When SnInO4 (space group I-4m2) (-1.2% biaxial strain in the (110) plane) is calculated with GGA-PBEsol, the N(E) within ~0.2 eV of E_F is 1.153 states/eV per atom, the energy difference ΔE with respect to the unstrained lattice is 1.173 meV atom⁻¹ and the mean in-plane stress σ_∥ (positive = tensile) is -1.036 GPa.

We ran BLYP on PdRu (space group No. 164) and found that its N(E) within ~0.2 eV of E_F is 1.507 states/eV per atom.

We ran HSE06+D3(BJ) on WTiMoS6 (space group No. 156) and found that its N(E) within ~0.2 eV of E_F is 0.111 states/eV per atom.

We ran r²SCAN on FeMnPt3Ni (space group No. 99) (4 GPa) (remark: not the ground state) and found that its N(E) within ~0.2 eV of E_F is 0.820 states/eV per atom, its spin polarization around the Fermi energy is -53.13 % and its largest atomic spin magnetic moment is 3.823 Bohr magnetons.

We ran HSE on Nb2Cr3Mo (space group No. 166) and found that its N(E) within ~0.2 eV of E_F is 0.576 states/eV per atom.

When V7Mo2 (space group No. 12) (4 GPa) is calculated with GGA-PBEsol, the N(E) within ~0.2 eV of E_F is 1.302 states/eV per atom.

We ran GGA-PBEsol on Fe2Pt3Ni2 (space group No. 12) and found that its N(E) within ~0.2 eV of E_F is 0.991 states/eV per atom, its spin polarization around the Fermi energy is -44.08 % and its largest atomic spin magnetic moment is 2.879 Bohr magnetons.

We ran LDA on CoNi7 (space group No. 187) and found that its N(E) within ~0.2 eV of E_F is 1.662 states/eV per atom, its spin polarization around the Fermi energy is -79.49 %, its isotropic shear modulus μ (Hill approximation) is 97.81 GPa, its Hill-averaged Young's modulus is 260.1 GPa, its elastic stiffness constant C11 is 409.7 GPa and its elastic stiffness constant C12 is 190.8 GPa.